Simulation summary

According to r2SCAN meta-GGA, TaTiIr10 (Pmmm) (1 + 1 superlattice) has an average bond length from Ta to its 12 closest atoms of 2.741 Å.